First-principles data

## hexagonal MoS2 (2H, P63/mmc) with 6.25% F occupancy of the S site (2.3×10²¹ F atoms/cm³), bulk layered material, dopants in the neutral charge state, periodically repeated, pristine-host r2SCAN+rVV10 cell, Cs (m) point symmetry at the dopant site, without SOC
TASK on r2SCAN+rVV10 geometries results
remark: not checked against measurements; another form is close in energy, and other methods may prefer it
shift on doping of the fourth-lowest level into which the conduction band edge splits (majority spin): 0.155 eV
spectral weight of the fourth-lowest level into which the conduction band edge splits (majority spin): 29 %